* Ba3In2Si3 (space group Cmcm): DFT-r2SCAN In-site V_zz 3.61 ×10²¹ V/m², electric field gradient asymmetry η at the indium nucleus 0.27, unsigned quadrupole coupling constant (QCC) of In 67.4 MHz, highest nuclear quadrupole resonance frequency of indium 11.2 MHz
* MnAuInTe₃ (space group Cmcm, no. 63): r2SCAN+rVV10 Mn-site V_zz 3.45 ×10²¹ V/m², electric field gradient asymmetry η at the manganese nucleus 0.19, unsigned quadrupole coupling constant (QCC) of Mn 27.5 MHz, highest nuclear quadrupole resonance frequency of manganese 8.19 MHz, In-site V_zz 16.4 ×10²¹ V/m², electric field gradient asymmetry η at the indium nucleus 0.14
* TaRh₂Au (space group P4/mmm, no. 123): DFT-r2SCAN Ta-site V_zz -3.49 ×10²¹ V/m², electric field gradient asymmetry η at the tantalum nucleus 0.00, unsigned quadrupole coupling constant (QCC) of Ta 268 MHz, highest nuclear quadrupole resonance frequency of tantalum 57.4 MHz, Rh-site V_zz -5.99 ×10²¹ V/m², electric field gradient asymmetry η at the rhodium nucleus 0.68
* Ni₈AlGe₂ (space group Immm, no. 71): DFT-r2SCAN Al-site V_zz 0.38 ×10²¹ V/m², electric field gradient asymmetry η at the aluminum nucleus 0.70, unsigned quadrupole coupling constant (QCC) of Al 1.36 MHz, highest nuclear quadrupole resonance frequency of aluminum 0.377 MHz, Ge-site V_zz 1.97 ×10²¹ V/m², electric field gradient asymmetry η at the germanium nucleus 0.88
* ZnPbP₁₄ (space group Pnma, no. 62): DFT-r2SCAN Zn-site V_zz 2.57 ×10²¹ V/m², electric field gradient asymmetry η at the zinc nucleus 0.93, unsigned quadrupole coupling constant (QCC) of Zn 7.60 MHz, highest nuclear quadrupole resonance frequency of zinc 2.03 MHz, Pb-site V_zz -34.0 ×10²¹ V/m², electric field gradient asymmetry η at the lead nucleus 0.07
* KTl₃Th₂Te₆ (space group C2/m, no. 12): r2SCAN+rVV10 K-site V_zz 1.37 ×10²¹ V/m², electric field gradient asymmetry η at the potassium nucleus 0.53, unsigned quadrupole coupling constant (QCC) of K 2.00 MHz, highest nuclear quadrupole resonance frequency of potassium 1.05 MHz, Th-site V_zz -11.0 ×10²¹ V/m², electric field gradient asymmetry η at the thorium nucleus 0.60
* Ba₂MnPuS₅ (space group Cmc2₁, no. 36): r2SCAN+rVV10 Mn-site V_zz 5.27 ×10²¹ V/m², electric field gradient asymmetry η at the manganese nucleus 0.33, unsigned quadrupole coupling constant (QCC) of Mn 42.1 MHz, highest nuclear quadrupole resonance frequency of manganese 12.4 MHz
* Y₁₂Fe₆Ge (space group Im-3, no. 204): DFT-r2SCAN Y-site V_zz -6.95 ×10²¹ V/m², electric field gradient asymmetry η at the yttrium nucleus 0.34, Fe-site V_zz -5.12 ×10²¹ V/m², electric field gradient asymmetry η at the iron nucleus 0.29, Ge-site V_zz 0.00 ×10²¹ V/m²
* Y₂ScSb₂ (space group P4/mbm, no. 127): r2SCAN+rVV10 Y-site V_zz 1.97 ×10²¹ V/m², electric field gradient asymmetry η at the yttrium nucleus 0.37, Sc-site V_zz -0.85 ×10²¹ V/m², electric field gradient asymmetry η at the scandium nucleus 0.00, unsigned quadrupole coupling constant (QCC) of Sc 4.54 MHz, highest nuclear quadrupole resonance frequency of scandium 0.973 MHz
* FrBiHgTe₃ (space group Cmcm, no. 63): r2SCAN+rVV10 Fr-site V_zz 9.57 ×10²¹ V/m², electric field gradient asymmetry η at the francium nucleus 0.02, Bi-site V_zz 12.6 ×10²¹ V/m², electric field gradient asymmetry η at the bismuth nucleus 0.17, unsigned quadrupole coupling constant (QCC) of Bi 129 MHz, highest nuclear quadrupole resonance frequency of bismuth 21.4 MHz
* SrCaSn₆ (space group R-3m, no. 166): DFT-r2SCAN Sr-site V_zz 2.24 ×10²¹ V/m², electric field gradient asymmetry η at the strontium nucleus 0.00, unsigned quadrupole coupling constant (QCC) of Sr 16.5 MHz, highest nuclear quadrupole resonance frequency of strontium 2.75 MHz, Ca-site V_zz -0.23 ×10²¹ V/m², electric field gradient asymmetry η at the calcium nucleus 0.00
* LiTl₃Br₄ (space group Pmn2₁, no. 31): r2SCAN+rVV10 Li-site V_zz 0.047 ×10²¹ V/m², electric field gradient asymmetry η at the lithium nucleus 0.15, unsigned quadrupole coupling constant (QCC) of Li 0.045 MHz, highest nuclear quadrupole resonance frequency of lithium 0.023 MHz